First-principles data

Compound & Symmetry & Case & Theory & Wavenumber of the lowest-lying optical phonon at the Brillouin zone centre (negative if imaginary) [cm-1] \\
\hline
Ca$_{2}$IrRhN$_{2}$ & Pmmm, no. 47 & - & PET-OMat-S (machine-learned potential) & 77.61 \\
ordered K$_{1.5}$Rb$_{0.5}$S & P$\bar{4}$m2, no. 115 & at a pressure of 0.5 GPa & PET-OMat-S (machine-learned potential) & 60.03 \\